Computed values

Task: estimate the r²SCAN result for Nb2V4CrMnSiB4 [P4/mcc].
Answer: largest atomic magnetic moment 1.57 Bohr magnetons, saturation magnetization 0.00 T, absolute value of the spin polarization at E_F 0.00 % and magnetic energy difference ΔE = E_other − E_FM (lowest-energy other order) -11 meV per magnetic atom

Q: What does r2SCAN+rVV10 give for Mo5NiP2 [P4_2]?
A: The formation energy is -0.37 eV atom⁻¹.

Task: estimate the r2SCAN+rVV10 result for Si2S5 [P-1].
Answer: ρ_calc 2.07 g cm⁻³, formation energy ΔE_cp relative to the most competing phases 21 meV per atom and atomisation energy per atom 4.20 eV atom⁻¹

Task: estimate the r²SCAN result for ScGaO [R-3m].
Answer: formation energy -2.18 eV atom⁻¹

Task: estimate the r²SCAN result for Sr3La2As4 [P1].
Answer: ρ_calc 4.54 g cm⁻³, formation energy ΔE_cp relative to the most competing phases 73 meV per atom and atomisation energy per atom 4.25 eV atom⁻¹

Task: estimate the r²SCAN result for YZnGaO4 [P1].
Answer: ρ_calc 5.56 g cm⁻³, formation energy ΔE_cp relative to the most competing phases 38 meV per atom and atomisation energy per atom 5.42 eV atom⁻¹

Task: estimate the r2SCAN+rVV10 result for black orthorhombic CsPbI3.
Answer: magnetic moment per atom 0.00 μ_B/atom

Task: estimate the r²SCAN result for Ti2MoN4 [P6_3/mmc].
Answer: ρ_calc 5.17 g cm⁻³ and atomisation energy per atom 6.05 eV atom⁻¹

Q: What does r²SCAN give for Zr2SiO6 [P2/c]?
A: The ρ_calc is 4.72 g cm⁻³, the formation energy ΔE_cp relative to the most competing phases is 46 meV per atom and the atomisation energy per atom is 7.16 eV atom⁻¹.

Task: estimate the HSE06+D3 result for CoGa2VTe6 [P3m1] (remark: the magnetic order is undecided).
Answer: largest atomic magnetic moment 2.55 Bohr magnetons, saturation magnetization 0.09 T and magnetic energy difference ΔE = E_other − E_FM (lowest-energy other order) -14 meV per magnetic atom

Task: estimate the r²SCAN result for Zr9C [P-3m1].
Answer: ρ_calc 6.36 g cm⁻³, formation energy ΔE_cp relative to the most competing phases 23 meV per atom, atomisation energy per atom 6.08 eV atom⁻¹ and density of states at the Fermi energy 0.67 per eV per atom

Task: estimate the r²SCAN result for ZrTi2Mo2N5 [C2/m].
Answer: magnetic moment per atom 0.00 μ_B/atom

Task: estimate the r2SCAN+rVV10 result for Pd2Ir2S5 [Pc].
Answer: formation energy -0.39 eV atom⁻¹

Task: estimate the r²SCAN result for the (311) surface of AgInCr4S8 [F-43m].
Answer: surface energy per unit area 0.75 J/m²

Task: estimate the r²SCAN result for Na3TbHfO5 [P2/c].
Answer: formation energy -2.91 eV atom⁻¹

Q: What does r²SCAN give for MnCoIr2 [P4/mmm]?
A: The ρ_calc is 15.63 g cm⁻³, the formation energy ΔE_cp relative to the most competing phases is 96 meV per atom, the atomisation energy per atom is 5.70 eV atom⁻¹ and the density of states at the Fermi energy is 0.74 per eV per atom.

Q: What does r²SCAN give for YScO2(O2) [P-1]?
A: The ρ_calc is 4.70 g cm⁻³, the formation energy ΔE_cp relative to the most competing phases is 58 meV per atom and the atomisation energy per atom is 6.42 eV atom⁻¹.

Task: estimate the r2SCAN+U+rVV10 result for CuFeO(OH)2F [P1] (remark: the magnetic order is undecided).
Answer: largest atomic magnetic moment 3.92 Bohr magnetons, saturation magnetization 0.00 T and magnetic energy difference ΔE = E_other − E_FM (lowest-energy other order) -75 meV per magnetic atom

Q: What does r2SCAN+U give for Ru2VO6 [P2_1/c]?
A: The largest atomic magnetic moment is 0.70 Bohr magnetons, the saturation magnetization is 0.00 T, the absolute value of the spin polarization at E_F is 0.00 % and the magnetic energy difference ΔE = E_other − E_FM (lowest-energy other order) is -115 meV per magnetic atom.

Q: What does r2SCAN+DMFT at 600 K with U = 5 eV and a fixed double counting, paramagnetic give for NiPd2Zn [P4/mmm] (u: 5.0, double counting: fixed, bands: r2scan, kelvin: 600)?
A: The DMFT bandgap E_g in the PM phase is 0.0 eV, the largest long-time local moment (z component, paramagnetic DMFT) is 0.35 Bohr magnetons and the highest DMFT-calculated instantaneous local moment along the quantization axis is 1.00 Bohr magnetons.

Task: estimate the r²SCAN result for Ca3Co5Al2Si5 [Pmm2].
Answer: bulk modulus B 115 GPa

Q: What does r2SCAN+U give for YNiCoO4 [P2_1/c]?
A: The magnetic moment per atom is 0.00 μ_B/atom.

Task: estimate the r2SCAN+U result for ZnNiZrO5 [P-1].
Answer: ρ_calc 5.94 g cm⁻³ and formation energy ΔE_cp relative to the most competing phases 111 meV per atom

Task: estimate the r2SCAN+rVV10 result for GaAlTeSe2 [Cc].
Answer: ρ_calc 4.76 g cm⁻³, formation energy ΔE_cp relative to the most competing phases 54 meV per atom and atomisation energy per atom 3.62 eV atom⁻¹